First-principles data

Q: What does r2SCAN+D3(BJ)-ATM give for In₂B₂PAs₃ in Cm?
A: The cell volume per atom is 19 A^3/atom.